Calculated properties

Calculations on interstitial Pd (Pd_{i}) in Al8SbAs7 (F-43m) (ordered alloy, elemental reference states for all atomic chemical potentials) with rev-vdW-DF2 with HSE06 band edges (remark: a lower state may be missing; not checked against measurements) yield a formation energy with Fermi level in mid gap of 0.76 eV and a most stable charge with Fermi level in mid gap of 0.00 e.

With HSE, we obtain for the S-S pair (S_{O}–S_{O}) in monoclinic Ga2O3 (charge +1, spin 1/2, on the O site with 3 Ga at a mean 1.91 Å and the O site with 3 Ga at a mean 1.91 Å, about Ci symmetry, nucleus: O with 3 Ga at 1.84 to 1.93 Å, 3.15 Å from the atom with the most spin, mean of 2 alike) (remark: this charge is never the stable one) a principal ¹⁷O hyperfine value (smallest in size) of -18.2 MHz, a principal ¹⁷O hyperfine value (middle in size) of -18.3 MHz, a principal ¹⁷O hyperfine value (largest in size) of -31.2 MHz and a core-polarization part of the isotropic ¹⁷O hyperfine coupling of 3.15 MHz.

With DD-r²SCAN, we obtain for Ni substituting for Zr (Ni_{Zr}) in monoclinic ZrO2 (P2_1/c) (total magnetic moment 1 μB for q = -1 and 2 μB for q = -2) (remark: such barriers missed their lab check, and real ones can be far lower) a classical capture barrier from the configuration-coordinate curves (electron capture at charge -1) of 1.91 eV and a Marcus capture barrier (electron capture at charge -1) of 2.47 eV.

With ωB97M-V/SMD//B3LYP-D4 with no outer waters, we obtain for aqueous [In(C6H5N3)2(H2O)4]³⁺ (octahedral, singlet, ligand bound by 2 ring N, protonated at ring N ×2; ligand, in any protonation state: benzotriazole) a Wiberg bond order from In to the ligand's ring N of 0.39 and a Wiberg bond order from In to water of 0.31.

With RPBE//rev-vdW-DF2, we obtain for CH2CH2I adsorbed on Ru(0001) precovered with 4.9 I per nm² (1.02 nm² cell) (remark: the same calculation in rev-vdW-DF2 missed its lab check on clean surfaces; an adsorbed state may be short-lived) a formation energy (against CH4(g), HI(g) and H2(g)) of 3.17 eV.

With HSE06-D3(BJ)//r²SCAN+rVV10 with a ωB97M-V cluster correction, we obtain for the reaction O-H* + O-In(OH)2* → (O)2In(OH)* + H2O (condensation; following O-H* + InMe3 → O-InMe2* + CH4 and then O-InMe2* + H2O → O-InMe(OH)* + CH4 and then O-InMe(OH)* + H2O → O-In(OH)2* + CH4; the grafted In is bonded to one O and one OH of the surface) on non-crystalline SiO2 bearing 4.1 surface OH groups per nm² (cell area 1.45 nm²) (remark: not checked against measurements; one patch of a glass that a learned potential made) a reaction energy (to the separated products) of 0.96 eV, a reaction energy (to the adsorbed products, before desorption) of 0.09 eV and a desorption energy of the gaseous product of 0.88 eV.

With r²SCAN, we obtain for the Mg-B pair (Mg_{Ga}–B_{Ga}) in wurtzite GaN (P6_3mc) (charge 0, C1 symmetry, local vibrational mode: the 6th highest of 9, mostly of atoms other than the defect's B, in a phonon gap) (remark: its lab check passed, but had no case like this) a harmonic wavenumber of 487 cm-1 and a harmonic wavenumber (¹⁵N in place of ¹⁴N at an N 1.53 Å from the defect's B) of 479 cm-1.

Calculations on Ti at the Σ9 (114)[1-10] symmetric tilt boundary in face-centred cubic Rh (substitutional solute on the Rh site, 0.82 atoms nm⁻²) with r²SCAN + Landauer transport (remark: this method missed its lab check on pure metals' clean boundaries; may not be converged) yield a specific resistance added to the clean boundary's of 0.041 fΩ m², a specific resistance of 0.450 fΩ m², a mean electron reflection probability of 51.7 % and a Landauer conductance per area of 1.147 ×10¹⁵ S/m².